| formula | theory | remark | result |
|---|---|---|---|
| the gas-phase reaction Y(iBu)3 → YH(iBu)2 + Me2C=CH2 | CCSD(T)//PBE0-D3(BJ) | not checked against measurements; the saddle lies below the separated products | enthalpy of activation at 298 K (one step) 64.3 kJ mol⁻¹ |
| gas-phase reaction CH3NCHC(CH2)OH → CH2CCHNCH2 + H2O | r2SCAN+rVV10//PBE0-D3(BJ) | the same calculation in ωB97M-V missed its lab check on main-group barriers | activation enthalpy at 298 K (one step) 320.2 kJ mol⁻¹ |
| gas-phase reaction BiH2(NiPr2) → BiH3 + iPrN=CMe2 | PBE0-D3(BJ) | not checked against measurements | enthalpy of activation at 298 K (one step) 222.7 kJ mol⁻¹; entropy of activation at 298 K and 1 bar (one step) 0 J/(mol K) |
| bimolecular gas-phase exchange TiF4 + SiH(CH3)3 → TiHF3 + SiF(CH3)3 | PW6B95-D3(BJ)//ωB97X-D3(BJ) | not checked against measurements | activation enthalpy at 298 K relative to the separated reactants on the singlet surface 82.0 kJ mol⁻¹ |
| gas-phase reaction Ta(NtBu)(NEtMe)3 + NH3 → Ta(NtBu)(NH2)(NEtMe)2 + HNEtMe | ωB97M-V//PBE0-D3(BJ) | not checked against measurements; the barrier from the reactants' complex may be much higher | ΔH^‡ at 298 K for one step, referenced to isolated reactants 27.6 kJ mol⁻¹; single-step Gibbs energy of the transition state relative to separated reactants at 298 K and 1 bar 78 kJ mol⁻¹; single-step Gibbs energy of the transition state relative to separated reactants at 500 K and 1 bar 112 kJ mol⁻¹; single-step Gibbs energy of the transition state relative to separated reactants at 700 K and 1 bar 146 kJ mol⁻¹ |
| ligand-exchange reaction Si(CH3)3(N(CH3)2) + AlH3 → SiH(CH3)2(N(CH3)2) + AlH2(CH3) in the gas phase | r2SCAN-D4//ωB97X-D3(BJ) | not checked against measurements | activation enthalpy at 298 K relative to the separated reactants on the singlet surface 55.2 kJ mol⁻¹ |
| gas-phase reaction GeEtCl3 → GeHCl3 + C2H4 | PBE0-D3(BJ) | not checked against measurements | enthalpy of activation at 298 K (one step) 355.0 kJ mol⁻¹; entropy of activation at 298 K and 1 bar (one step) -16 J/(mol K) |
| gas-phase reaction Sn(tBu)Cl3 → SnHCl3 + Me2C=CH2 | ωB97M(2)//PBE0-D3(BJ) | not checked against measurements | enthalpy of activation at 298 K (one step) 322.3 kJ mol⁻¹ |
| the gas-phase reaction SiCl3(NiPr2) → SiCl3(NHiPr) + propene | r2SCAN-D4//PBE0-D3(BJ) | not checked against measurements | enthalpy of activation at 298 K (one step) 250.3 kJ mol⁻¹ |
| bimolecular gas-phase exchange IrF6 + Al(CH3)2Cl → IrClF5 + Al(CH3)2F | PBE0-D3(BJ)//ωB97X-D3(BJ) | not checked against measurements; the saddle lies below the separated products; strong spin-orbit coupling is left out | enthalpy of activation at 298 K relative to the separated reactants on the quartet path -62.3 kJ mol⁻¹ |
| the gas-phase protolysis MoH2Cp2 + HCl → MoH2CpCl + CpH | ωB97M-V//ωB97X-D3(BJ) | this method missed its lab check on activation energies; the saddle lies below the separated products | activation enthalpy at 298 K relative to the separated reactants on the singlet surface 119.1 kJ mol⁻¹ |
| abstraction reaction SiH3N(CH3)2 + NH2 → SiH2N(CH3)2 + NH3 in the gas phase | CCSD(T)//ωB97X-D3(BJ) | the same calculation in ωB97M-V missed its lab check on activation energies | activation enthalpy at 298 K relative to the separated reactants on the doublet surface 17.4 kJ mol⁻¹ |
| the gas-phase reaction MoCl4 + SiH4 → MoHCl3 + SiH3Cl | CCSD(T)//PBE0-D3(BJ) | not checked against measurements; oxidative addition wasn't searched | ΔH^‡ at 298 K for one step, referenced to isolated reactants 95.4 kJ mol⁻¹ |
| gas-phase silylation Ru(CH3)Cp(CO)2 + SiH4 → Ru(SiH3)(CH3)(CO)2 + CpH | PBE0-D3(BJ)//ωB97X-D3(BJ) | not checked against measurements; the saddle lies below the separated products; part of the path wasn't followed, so the barrier may be higher | activation enthalpy at 298 K relative to the separated reactants on the singlet surface 146.2 kJ mol⁻¹ |
| homogeneous gas reaction MoO2Cl2 + HCl → MoO(OH)Cl3 (addition route) | PBE0-D3(BJ)//ωB97X-D3(BJ) | not checked against measurements; part of the path wasn't followed, so the barrier may be higher | activation enthalpy at 298 K relative to the separated reactants on the singlet surface 51.2 kJ mol⁻¹ |
| gas-phase reaction IrO2 → Ir + O2 | ωB97M-V//PBE0-D3(BJ) | this method missed its lab check on main-group barriers; spin-contaminated | activation enthalpy at 298 K (one step) 437.0 kJ mol⁻¹ |